DFT results

At the LDA level, Lu_{W} in WAl₅ (P6₃22, #182) (substitution level 1/8) (remark: doubtful: it includes the strain energy of another functional's geometry) shows an energy of substitution of 0.76 eV.

According to PBEsol, Pt_{Fe} in FeAl₆ (Cmcm, #63) (substitution level 1/4) has an energy of substitution of -0.52 eV.